DFT results

Crystal, Symmetry, Method, ΔHf [eV/atom]
IrIn2, "Fddd, orthorhombic", DFT-r2SCAN, -0.25
Cs3InSb2, "Ibam, orthorhombic", r2SCAN+rVV10, -0.61
ZrNiGe half-Heusler, -, DFT-r2SCAN, -0.85
NaBiTeS, "F-43m, cubic", r2SCAN+rVV10, -0.74
YbMgHf2S6, C2/m, DFT-r2SCAN, -1.91
Ba2SiH4, "Imm2, orthorhombic", r2SCAN+rVV10, -0.46
Zr3W2Si3C, "P63/mcm, hexagonal", DFT-r2SCAN, -0.73
Bi2In3O4F7, P2/c, r2SCAN+rVV10, -2.34